Simulation summary

Calculations on an ordered monolayer of the amine C4H11N (R-NH2 → RNH2*, R = butyl) on clean h-La2O3(0001) surface (areal density 4.99 nm⁻², 2-molecule supercell) with BEEF-vdW on rev-vdW-DF2 geometries (remark: this kind of calculation missed its lab check; such changes were mostly too negative) yield a surface-dipole contribution to the work function change on coating (vacuum-level step, no band bending) of -1.47 eV.
Calculations on a shorted capacitor of wurtzite Al0.67Sc0.33N (0001) between Mo(110) electrodes (8 cation planes thick, ordered alloy with zigzag chains of the rarer cation, bcc Mo strained to fit the film, abrupt single-domain model, with Sc in place of all the outermost cations at its top interface, polarized toward the top interface, planes counted from the interface that the polarization points away from) with r2SCAN+rVV10 (remark: not checked against measurements) yield a local density of states at the Fermi energy in cation plane 1 of 0.038 per eV per cation, a local density of states at the Fermi energy in cation plane 2 of 0.0037 per eV per cation, a local density of states at the Fermi energy in cation plane 3 of 0.00046 per eV per cation, a local density of states at the Fermi energy in cation plane 4 of 6e-05 per eV per cation, a local density of states at the Fermi energy in cation plane 5 of 0.00012 per eV per cation and a local density of states at the Fermi energy in cation plane 6 of 0.00065 per eV per cation.
With r2SCAN molecular dynamics, we obtain for the recoil ejection of N from the surface of AlN(0001) with 0.75 ML OH and 0.25 ML H2O on top Al sites (16.32 eV N recoil perpendicular to and away from the surface, site 2.87 Å below the outermost atom, 4 N–Al surface bonds, cell area 1.00 nm², 0 K, one run) a maximum force opposing ejection of the N atom of 10.55 eV/Å, a vertical rise Δz of N at maximum force of 1.51 Å, a θ_exit (from the surface normal, as the N comes clear) of 18 °, an E_∥ of N as it clears the surface of 0.15 eV, a slab kinetic energy as the N atom clears the surface of 1.57 eV and a greatest atomic displacement in the substrate at the instant the recoiling N escapes of 1.13 Å.
With DFT (PBEsol), we obtain for the band of the C-H stretch of CH bonded to two C and Ru (the lower in wavenumber of 2 such; 4 modes per cell) at the reacting site after the step RuCp2 → Ru(C5H5)* + C5H5* on clean Ru(0001) surface (cell area 1.0 nm²) (remark: not checked against measurements; the product may have lower forms) an integrated IR absorption intensity per cell, polarised along the surface normal of 0.9 km/mol.
With ωB97M-V/C-PCM//B3LYP-D4, we obtain for the reaction SiH(SiH3)2-SiH3 + H2O (Si-Si cleavage, aqueous, Si cluster model) (direct reaction in pure water with 4 more waters included explicitly, no intermediate adduct) (remark: this method missed its lab check; the change with temperature is unreliable) a per-bond log10 TST rate (rate in s⁻¹) in water alone at T = 80 °C of -12.3 and a per-bond log10 TST rate (rate in s⁻¹) in water alone at T = 160 °C of -9.3.
With r2SCAN ΔSCF on r2SCAN+rVV10 geometries, we obtain for a C atom (in C6H18HfN3; bonded to 3 H and N; C-N 1.45 Å) of the adsorbed product of the step Hf(NMe2)4 → Hf(NMe2)3* + NMe2* on clean Rh(111) surface (coverage 1.01 × 10¹⁴ cm⁻²) (remark: not checked against measurements; the product may have lower forms) an initial-state part of the C 1s shift (relative to C bonded to 3 H and N in gaseous Hf(NMe2)4, a mean over 8 such atoms, after adding the adsorbate-free surface's work function) of 1.56 eV.
Calculations on a N substitutional on O in ordered Hf0.5Zr0.5O2 in Pc (at an O site coordinated by 1 Hf and 2 Zr (mean distance 2.11 Å), magnetic moment 0 μB in charge state +3 and 1 μB in charge state +2, metastable configuration in charge state +2) with HISS (remark: it has rearranged away from the named sites; a lower electronic state was found; one vibration describes it poorly; such values missed their lab check) yield a dimensionless Huang–Rhys coupling constant S for the defect relaxing in charge state +3 from its charge +2 geometry of 34, an effective mode energy in charge state +3, one-dimensional +3/+2 configuration coordinate of 79 meV, a dimensionless Huang–Rhys coupling constant S for the defect relaxing in charge state +2 from its charge +3 geometry of 100 and an effective mode energy in charge state +2, one-dimensional +3/+2 configuration coordinate of 36 meV.
Calculations on Mg migration by the vacancy mechanism in TaN in P-62m (on Ta's site, paired with a vacancy of Ta) with optB86b-vdW on r2SCAN geometries (remark: the same calculation in r2SCAN missed its lab check; may not be converged with the cell's size) yield an extrinsic diffusion activation energy (fixed vacancy concentration) of 4.35 eV.
With TASK, we obtain for an As vacancy near the interface of pseudomorphic Al0.25Ga0.75As on GaAs(001) (5.0 Å into the Al0.25Ga0.75As from interface 1, at a site bonded to 1 Al + 3 Ga) (remark: one site in one model; the same calculation in HSE06 missed its lab check) an effective correlation energy U_eff at charge state +2 of -0.42 eV.
Calculations on TS2 of Si-N bond scission in the SiF3-N(SiH3)2 cluster (silicon nitride model) under aqueous acid hydrolysis by H3O⁺ (no further explicit waters, etchant at 1 mol/L, associative path; at this point: Si-N breaks and H transfer) with B3LYP-D4/C-PCM yield a distance between the central Si and the leaving N of 3.076 Å and an imaginary frequency (absolute value) of 124 cm⁻¹.
With HSE06 hybrid DFT, we obtain for Gd–Ge co-doped polar o-phase Hf0.5Zr0.5O2 (Pca2_1) with Gd on 6.25% and Ge on 3.12% of cation sites, compensated by vacancies on 1.56% of O sites (stress-free, one Zr15Hf14Gd2GeO63 SQS, monodomain, 1 = long axis, 3 = polarization direction with fluorite as the nonpolar reference) (remark: not checked against measurements) an elastic modulus C11 of 312 GPa, an elastic modulus C22 of 388 GPa, an elastic modulus C33 of 391 GPa, an elastic modulus C23 of 128 GPa, an elastic modulus C13 of 101 GPa and an elastic modulus C12 of 124 GPa.
Calculations on a Nb substitutional on Hf complexed with a Si substitutional on Hf in monoclinic hafnium dioxide (charge -2, spin 1/2, about C1 symmetry, nucleus: O with 1 Si at 1.70 Å and 2 Hf at 2.11 to 2.15 Å, 4.55 Å from the atom with the most spin) with r2SCAN on HSE06 geometries (remark: may be spin-contaminated; in a test radical the isotropic part was over 25% off the all-electron value) yield an a_iso(¹⁷O) of 30.8 MHz and an anisotropic ¹⁷O hyperfine coupling constant b (A∥ = a + 2b) of 7.57 MHz.
Calculations on Hf0.5Zr0.5O2:Gd,F (P21/c monoclinic) with 12.5% cation-site Gd and 6.25% anion-site F (fully relaxed Hf14Zr14Gd4O60F4 supercell, one special quasi-random structure) with DFT-LDA (remark: not checked against measurements; 4f levels left out) yield a calculated band gap (counting any defect levels) of 3.89 eV.
With PBEsol + non-self-consistent spin-orbit coupling on rescaled r2SCAN geometries, we obtain for a free-standing 1.19 nm thick (111) film of Au in Fm-3m (5 atomic layers, with 6.8 H atoms/nm² adsorbed in an ordered layer on the top face, 300 K, current along [10-1]) (remark: not checked against measurements) a G_ball/W of 10.3 G₀/nm, a ballistic conductance per unit area of 0.675 ×10¹⁵ S/m², a ballistic conductance per unit area normalised by its bulk value of 0.736, a conductivity relative to bulk at the same constant relaxation time of 0.568 and a ballistic conductance ratio G/G_clean (same crystallographic direction) of 0.712.
With CCSD(T)//ωB97X-D3(BJ), we obtain for the gas-phase dissociative ionization e⁻ + Ni(MeCp)H → Ni(MeCp) + H⁺ + 2 e⁻ (remark: not checked against measurements) a minimum energy thermochemically required for the reaction at 0 K of 16.43 eV.
Calculations on an O atom (bonded to 1 Al at 1.81 Å and 2 Hf at 2.16 to 2.33 Å; bonded to the added Al; 1.9 Å into the monoclinic HfO2 from the interface) at an O vacancy with 2 Al in place of 2 Hf beside it (charge 0; 1.3 Å into the monoclinic HfO2 from the interface) in a stack of m-HfO2(001) on a-SiO2 with HSE06 hybrid DFT (remark: one small model of the interface) yield a q_IAO(O) in the ground state of -0.89 e.
Calculations on the pre-reactive complex for the oxidative addition reaction W(CO)5 + HF → WHF(CO)5 in the gas phase (S = 0) with ωB97M-V//ωB97X-D3(BJ) (remark: not checked against measurements) yield an enthalpy relative to the separated reactants at 298 K of -45.0 kJ/mol.
Calculations on an adlayer of CH3 on Al-terminated NiAl(100) (1.0 nm² cell) with rev-vdW-DF2 (remark: not checked against measurements) yield an average E_ads at 1.0 adsorbates/nm², negative for exothermic adsorption of -2.71 eV, an average E_ads at 6.0 adsorbates/nm², negative for exothermic adsorption of -2.64 eV, an average E_ads at 7.0 adsorbates/nm², negative for exothermic adsorption of -2.59 eV, an average E_ads at 8.0 adsorbates/nm², negative for exothermic adsorption of -2.54 eV, an average E_ads at 9.0 adsorbates/nm², negative for exothermic adsorption of -2.47 eV and an average E_ads at 10.0 adsorbates/nm², negative for exothermic adsorption of -2.30 eV.
With r2SCAN meta-GGA, we obtain for AlP in F-43m (in shear on (111) along [-1-12], other stresses relaxed) a relative change in shear-plane spacing at 21% shear strain of 1.2 % and a relative change in shear-plane spacing at 24.5% shear strain of 1.8 %.
Calculations on an Al substitutional on Zn complexed with a missing Te atom in zinc-blende ZnTe (charge +1, Cs symmetry, local vibrational mode: the 3rd highest of 4) with RPBE at r2SCAN's lattice (remark: the structure may be metastable in r2SCAN) yield a harmonic wavenumber for a supercell of 64 lattice sites with single-k-point sampling of 230 cm⁻¹.
Calculations on a Cl atom (in Cl2HSi; bonded to Si, and to Al of the surface) of reacted SiHCl3 (split into Cl2HSi (on Al) and Cl (on Al)) on clean Al(111) surface (coverage 0.91 × 10¹⁴ cm⁻²) with r2SCAN ΔSCF on r2SCAN+rVV10 geometries (remark: not checked against measurements; other products may be lower) yield a BE(Cl 2p3/2) + Φ(adsorbate-free surface) − BE(Cl 2p3/2, Cl bonded to Si in SiHCl3 gas) of -3.11 eV, a Cl 2p3/2 BE shift, initial-state part (adsorbate-free surface WF added, reference: Cl bonded to Si in gas-phase SiHCl3) of -0.33 eV and an electronic relaxation part of the work-function-corrected chlorine 2p3/2 XPS shift vs. Cl attached to Si in SiHCl3 vapour (Φ of the adsorbate-free surface added) of -2.78 eV.
Calculations on an O atom (bonded to 3 In and 1 Zn; to 2 In and 2 Zn without the defect; 1.91 Å from the defect) at an O vacancy holding two H (charge 0; as two H on metals; the missing O was bonded to 1 In and 3 Zn; nearest metals Zn at 1.8 Å, In at 1.8 Å, Zn at 2.2 Å, Zn at 2.7 Å and In at 3.2 Å) in amorphous In-Zn oxide (In:Zn = 1:2) with r2SCAN meta-GGA (remark: not checked against measurements; a learned potential made the glass; with the core hole its sign may differ) yield an initial-state oxygen 1s core-electron binding energy minus its mean value in the film without defects of 0.07 eV and an O 1s binding energy shift in the initial-state approximation, relative to the same atom without the defect of 0.20 eV.
Calculations on interstitial O in amorphous In-Zn oxide (In:Zn = 5:1) (at a site where it rests at charge 0 as a peroxide ion, with O bonded to Zn at 2.02 Å, Zn at 2.04 Å, In at 2.26 Å, and O bonded to In at 2.14 Å, In at 2.15 Å, Fermi level at the conduction band minimum, against ½O2) with HSE06 hybrid DFT (remark: a learned potential made the glass; not checked against measurements, and a related check on crystals missed; a single hole may be bound too weakly; one site in one model; includes a lasting rearrangement of the glass) yield a formation energy at charge -1 of 0.28 eV.
With LC-ωPBE-D3(BJ)/SMD//B3LYP-D4, we obtain for the wet-etch reaction in which aqueous OH⁻ breaks the Si-Si bond of silicon modeled as a Si(SiH3)2(OH)-SiH3 cluster (extra explicit waters: 2, etchant: 1 M, mechanism: associative) (remark: this method missed its lab check) a ΔG‡ at 25 °C (maximum rise in G from the reactants or any prior minimum) of 60.6 kJ/mol and a log10 of the reaction rate per bond in 1/s from the Eyring equation at 25 °C with 1 M etchant of 2.2.
With ωB97X-D3(BJ), we obtain for the gas-phase protolysis Rh(EtCp)(chd) + N2H4 → Rh(NH2NH)(chd) + EtCpH (EtCpH: 1-ethylcyclopentadiene, chd: 1,3-cyclohexadiene) a reacting Rh-C bond length in reactant 1 of 2.21 Å, a Rh-C Mayer BO (reacting bond, reactant 1) of 1.84, a Hirshfeld atomic charge on rhodium in reactant 1 of 0.33 e, a length of the reacting H–N bond in the second reactant of 1.02 Å and a Mayer's bond order for the reacting hydrogen-nitrogen bond in the second-listed reactant of 0.99.
With r2SCAN meta-GGA, we obtain for a Ga atom (neighbours O at 1.80, 1.81 and 1.86 Å; H at 1.61 Å; nearest metal Ga at 3.04 Å; 1.61 Å from the defect) at an O vacancy holding one H (charge +1; as H on metal; the missing O was bonded to 3 Ga; nearest metals Ga at 1.7 Å, Ga at 2.1 Å, Ga at 3.0 Å, Ga at 3.0 Å and Zn at 3.1 Å) in a-GaZnO (Ga:Zn = 2:1) (remark: not checked against measurements; a learned potential made the glass; without the cell's charged background, about 0.2 eV higher per unit of positive charge; with the core hole its sign may differ) an initial-state gallium 1s core-electron binding energy minus its mean value in the film without defects of 0.35 eV and a Ga 1s binding energy shift in the initial-state approximation, relative to the same atom without the defect of 0.19 eV.
With HSE06 on r2SCAN geometries, we obtain for an O atom (bonded to 1 In, 1 Ga and 2 Zn at 1.91 to 2.21 Å) in amorphous In-Ga-Zn oxide (In:Ga:Zn = 2:1:3) (defect-free, quenched sample 3) (remark: such values missed their lab check; a learned potential made the glass) a ¹⁷O NMR quadrupolar coupling parameter C_Q of 5.30 MHz.
With DFT-LDA, we obtain for scandium and molybdenum co-doped tetragonal-phase HfO2 (P42/nmc), at 6.25% and 3.12% of cation sites, respectively (fully relaxed Hf29Sc2MoO64 supercell, one special quasi-random structure) (remark: the same calculation in r2SCAN+rVV10 missed its lab check) a one third of the trace of the static dielectric tensor at fixed strain of 47.3, a smallest eigenvalue of the static ε_r tensor at zero strain change of 19.9, a middle principal static relative permittivity at fixed strain of 59.0 and a highest principal component of the static clamped-strain permittivity of 63.1.
Calculations on the reaction Ca(OCH3)2* → Ca vacancy + Ca(OCH3)2(g) at a top Ca atom (originally bonded to 7 F) on CaF2(111) slab (1.52 nm² surface cell) with r2SCAN+rVV10 (remark: not checked against measurements) yield a ΔE_des of the etch product of 6.26 eV.
Calculations on electron-impact ion-pair formation from gas-phase GeCl3(NCO) giving GeCl2(NCO)⁺ and Cl⁻ with CCSD(T)//ωB97X-D3(BJ) (remark: not checked against measurements) yield a minimum energy thermochemically required for the reaction at 0 K of 8.68 eV.
With optB88-vdW//rev-vdW-DF2, we obtain for HfCpCl3 adsorbed on Hf/N-terminated HfN(100) (remark: the same calculation in rev-vdW-DF2 missed its lab check on binding energies) a harmonic Gibbs free energy of adsorption at 10 Pa and 200 °C of -2.15 eV, a harmonic Gibbs free energy of adsorption at 10 Pa and 300 °C of -1.84 eV and a harmonic Gibbs free energy of adsorption at 10 Pa and 400 °C of -1.54 eV.
Calculations on the etch step (*O)SiF3 + H(g) → *O• + SiHF3(g) (H• breaking the last Si-O back bond, from the Si side; once the site has reacted with 1 HF) on α-quartz SiO2(0001) slab terminated with 9.7 fluorine atoms per nm² (1.44 nm² surface cell) with HSE06-D3(BJ)//r2SCAN+rVV10 with a ωB97M-V cluster correction (remark: r2SCAN+rVV10 missed its lab check on barriers; a lower path may exist; its electronic state is in doubt; semilocal DFT tends to lower or remove radicals' barriers) yield an intrinsic activation barrier (referenced to the adsorbed reactants) of 2.57 eV, a relative TS energy (separated reactants = 0) of 2.60 eV and an energy barrier for the back reaction from the adsorbed product complex of 0.89 eV.